Calculated properties

As measured, Fe5Si3 (D8_8 (Mn5Si3 type), P63/mcm) has an ordered moment of 1.05 μB (for Fe, 0 K, 4d site). We ran rev-vdW-DF2 on Fe5Si3 (iron silicide) (Im-3m, no. 229) and found that its D(E) averaged from about 0.4 eV below to about 0.4 eV above E_F is 0.635 states/eV per atom, its spin polarization near E_F is 22.91 % and its maximum local spin moment is 2.378 Bohr magnetons.
We ran vdW-DF2 on NbPd14Ag (P4/mmm) and found that its D(E) averaged from about 0.4 eV below to about 0.4 eV above E_F is 1.058 states/eV per atom.
We ran HSE06 hybrid DFT on La2FeIr3P4 (lanthanum iron iridium phosphide) (P-4m2, no. 115) and found that its D(E) averaged from about 0.4 eV below to about 0.4 eV above E_F is 0.317 states/eV per atom.
We ran HSE06 hybrid DFT on the Pd-Cu-Ga compound Pd7Cu4Ga (P-3m1, no. 164) and found that its D(E) averaged from about 0.4 eV below to about 0.4 eV above E_F is 0.286 states/eV per atom.
We ran SG4 on an antimony substitutional on tungsten in WP2 (tungsten phosphide) (Cmc21, no. 36) (1 of 12 replaced) and found that its D(E) averaged from about 0.4 eV below to about 0.4 eV above E_F is 0.251 states/eV per atom.
When an indium substitutional on germanium (8-fold site) in Sr5Ge3 (strontium germanide) (I4/mcm, no. 140) (1 of 12 replaced) is calculated with HSE06 hybrid DFT, the D(E) averaged from about 0.4 eV below to about 0.4 eV above E_F is 0.477 states/eV per atom.
When a neutral Pt vacancy (site 3 of 4) in Pt9ZnSn2 (P4/mmm) (24-atom cell) is calculated with r2SCAN meta-GGA (remark: doubtful: the average over energy may be far from the value at the Fermi level itself, and can even change the other way), the D(E) averaged from about 0.4 eV below to about 0.4 eV above E_F is 0.560 states/eV per atom.
When a neutral nitrogen vacancy in Hf2CN (R3m, no. 160) (28-atom host supercell) is calculated with r2SCAN meta-GGA, the D(E) averaged from about 0.4 eV below to about 0.4 eV above E_F is 0.370 states/eV per atom.